Computed values

We ran HSE06 ΔSCF on r2SCAN+rVV10 geometries on a surface O atom (bonded to Si, and to Si of the adsorbate; 0.3 Å below the adsorbate-free surface's top heavy atom) beside the adsorbed product of the step O-Si(nPr)Cl2* + H → O-SiCl2* + C3H8 (earlier: Si(nPr)Cl3 binds at O-H and loses Cl as HCl) on (101) face of alpha-cristobalite SiO2 carrying 4.9 hydroxyls per square nanometre as single silanols (coverage 0.61 per nm²) (remark: its lab check passed, but had no case like this; the product may have lower forms) and found that its BE(O 1s) relative to E_vac of the surface prior to adsorption (single-line experimental calibration) is 538.23 eV and its O 1s chemical shift referenced to the substrate's own O 1s line is 0.28 eV.